First-principles data

Crystal & Symmetry & Case & Theory & Remark & Result & experiment \\
\hline
hexagonal Al$_{3}$IrHf$_{2}$ & P6$_{3}$/mmc, hexagonal & - & DFT (r2SCAN) & - & DOS within ~0.4 eV of E$_{F}$ 0.747 states/eV per atom & - \\
trigonal PdZr$_{3}$Hf$_{3}$Sb$_{2}$ & P31m, trigonal & neutral point defect v$_{\mathrm{Zr}}$, 27-site supercell & hybrid DFT (HSE06) & - & DOS within ~0.4 eV of E$_{F}$ 0.573 states/eV per atom & - \\
tetragonal MnTiTe$_{8}$ & P422, tetragonal & - & DFT-PBEsol & - & DOS within ~0.4 eV of E$_{F}$ 0.509 states/eV per atom; spin polarization near E$_{F}$ 26.33 %; arithmetic mean of the Voigt and Reuss shear moduli 12.72 GPa; Young's modulus E in the Hill approximation 33.82 GPa; maximum phonon frequency at Γ (simulation cell) 241.3 cm-1; maximum atom-resolved spin moment 2.687 Bohr magnetons & - \\
tetragonal Sn$_{4}$Ni$_{3}$PdSr$_{2}$ & P$\bar{4}$m2, tetragonal & neutral point defect Ni$_{\mathrm{Sn}}$ (site 3 of 3), 30-site supercell & DFT (LDA) & - & DOS within ~0.4 eV of E$_{F}$ 0.660 states/eV per atom & - \\
tetragonal Zn$_{2}$Au$_{2}$La & I4/mmm, tetragonal & - & DFT (r2SCAN) & - & DOS within ~0.4 eV of E$_{F}$ 0.528 states/eV per atom & - \\
rhombohedral Zr$_{3}$N & R$\bar{3}$c, rhombohedral & - & DFT (r2SCAN) & - & DOS within ~0.4 eV of E$_{F}$ 0.730 states/eV per atom & - \\
hexagonal Sn$_{4}$Ti$_{5}$ & P6$_{3}$/mcm, hexagonal & neutral point defect v$_{\mathrm{Ti}}$ (7-fold site), 36-site supercell & DFT-PBEsol & - & DOS within ~0.4 eV of E$_{F}$ 0.840 states/eV per atom & - \\
monoclinic Al$_{8}$Co$_{2}$Rh$_{4}$PtRu & P2/m, monoclinic & - & SG4 & - & DOS within ~0.4 eV of E$_{F}$ 0.382 states/eV per atom & - \\
hexagonal ordered TaSe$_{1.5}$Te$_{0.5}$ & P$\bar{6}$m2, hexagonal & - & rev-vdW-DF2 & - & DOS within ~0.4 eV of E$_{F}$ 0.757 states/eV per atom & - \\
Ba2CuGa7 & Cmm2 & Ge substituting for Ga (site 1 of 5), 1 in 21 & hybrid DFT (HSE06) & doubtful & DOS within ~0.4 eV of E$_{F}$ 0.284 states/eV per atom & - \\
Ge2SiC & Pm & - & DFT (LDA) & - & DOS within ~0.4 eV of E$_{F}$ 0.090 states/eV per atom & - \\
cubic RhRuMgSi & F$\bar{4}$3m, cubic & point defect Ge$_{\mathrm{Si}}$, 1 out of 8 & DFT (r2SCAN) & - & DOS within ~0.4 eV of E$_{F}$ 0.331 states/eV per atom & - \\
orthorhombic Cu$_{2}$NiCoMoNb$_{3}$ & Pmm2, orthorhombic & - & r²SCAN+rVV10 & - & DOS within ~0.4 eV of E$_{F}$ 0.804 states/eV per atom; spin polarization near E$_{F}$ 2.84 %; maximum atom-resolved spin moment 1.448 Bohr magnetons & - \\
tetragonal Zn$_{7}$AgBa$_{2}$ & P$\bar{4}$m2, tetragonal & point defect Al$_{\mathrm{Zn}}$ (site 3 of 5), 1 out of 28 & vdW-DF2 & - & DOS within ~0.4 eV of E$_{F}$ 0.615 states/eV per atom & - \\
tetragonal Mg$_{2}$Ca$_{6}$Sr & P4/mmm, tetragonal & neutral point defect v$_{\mathrm{Sr}}$, 36-site supercell & DFT-PBEsol & - & DOS within ~0.4 eV of E$_{F}$ 1.143 states/eV per atom & - \\
monoclinic In$_{3}$Ag$_{2}$Au$_{3}$ & C2/m, monoclinic & neutral point defect Au$_{\mathrm{In}}$ (next to 3 Ag, 5 Au and 2 In), 24-site supercell & HISS & - & DOS within ~0.4 eV of E$_{F}$ 0.265 states/eV per atom & - \\
monoclinic In$_{3}$Au$_{4}$Sb$_{3}$Bi$_{2}$ & Cm, monoclinic & neutral point defect Sb$_{\mathrm{In}}$ (site 1 of 3), 36-site supercell & DFT (r2SCAN) & - & DOS within ~0.4 eV of E$_{F}$ 0.363 states/eV per atom & - \\
tetragonal InNi$_{5}$V & P4/mmm, tetragonal & - & HISS & - & DOS within ~0.4 eV of E$_{F}$ 0.406 states/eV per atom & - \\
A15 IrV$_{3}$ & - & point defect Pt$_{\mathrm{Ir}}$, Pt doping level: 25% & WC & - & DOS within ~0.4 eV of E$_{F}$ 0.930 states/eV per atom & - \\
trigonal Pd$_{25}$Ge$_{9}$ & P$\bar{3}$, trigonal & point defect Pt$_{\mathrm{Pd}}$ (next to 3 Ge and 9 Pd), 1 out of 25 & DFT-PBEsol & - & DOS within ~0.4 eV of E$_{F}$ 0.443 states/eV per atom & - \\
trigonal Cu$_{2}$LaSrAs$_{2}$ & P$\bar{3}$m1, trigonal & neutral point defect Xe$_{\mathrm{i}}$, 24-site supercell & DFT-PBEsol & - & DOS within ~0.4 eV of E$_{F}$ 0.385 states/eV per atom & - \\
monoclinic Mo$_{2}$TiWSe$_{8}$ & Cm, monoclinic & - & HSE06+D3(BJ) & - & DOS within ~0.4 eV of E$_{F}$ 0.197 states/eV per atom & - \\
trigonal Mo$_{2}$WTaC$_{4}$ & P3m1, trigonal & - & r²SCAN+rVV10 & - & DOS within ~0.4 eV of E$_{F}$ 0.330 states/eV per atom & - \\
tetragonal Al$_{2}$Pt$_{9}$Mg & P4/mmm, tetragonal & neutral point defect v$_{\mathrm{Pt}}$ (site 1 of 4), 48-site supercell & HSE12s & - & DOS within ~0.4 eV of E$_{F}$ 0.530 states/eV per atom & - \\
triclinic Al$_{4}$GaCu$_{7}$ & P$\bar{1}$, triclinic & neutral point defect v$_{\mathrm{Al}}$ (next to 3 Al, 8 Cu and 1 Ga), 24-site supercell & DFT-PBEsol & doubtful & DOS within ~0.4 eV of E$_{F}$ 0.247 states/eV per atom & - \\
antiperovskite InLa$_{3}$O & Pm$\bar{3}$m, cubic & - & DFT (r2SCAN) & - & DOS within ~0.4 eV of E$_{F}$ 0.668 states/eV per atom & - \\
tetragonal Cu$_{6}$AgCo & P4/mmm, tetragonal & neutral point defect Co$_{\mathrm{Cu}}$ (next to 4 Co and 8 Cu), 32-site supercell & DFT (r2SCAN) & - & DOS within ~0.4 eV of E$_{F}$ 0.404 states/eV per atom; spin polarization near E$_{F}$ -30.06 %; net spin magnetisation per cell 8.681 Bohr magnetons; maximum atom-resolved spin moment 1.968 Bohr magnetons & - \\
Heusler GaMnCo$_{2}$ & Fm$\bar{3}$m, cubic & - & hybrid DFT (HSE06) & - & DOS within ~0.4 eV of E$_{F}$ 0.325 states/eV per atom; spin polarization near E$_{F}$ -22.70 %; maximum atom-resolved spin moment 4.005 Bohr magnetons & ordered moment 3 μB (L21, for Mn) \\
hexagonal GaNi$_{2}$Ca & P6$_{3}$/mmc, hexagonal & neutral point defect Ni$_{\mathrm{Ga}}$, 32-site supercell & optB86b-vdW & - & DOS within ~0.4 eV of E$_{F}$ 0.673 states/eV per atom & - \\
La2Au3AgSi4 & P-4m2 & - & hybrid DFT (HSE06) & - & DOS within ~0.4 eV of E$_{F}$ 0.256 states/eV per atom & - \\
Y2RuNi3Ga4 & P-4m2 & neutral Ru-on-Y antisite, 30-atom cell & optB88-vdW & - & DOS within ~0.4 eV of E$_{F}$ 0.581 states/eV per atom & - \\
tetragonal RhCaSiN & P4/nmm, tetragonal & - & hybrid DFT (HSE06) & - & DOS within ~0.4 eV of E$_{F}$ 0.137 states/eV per atom & - \\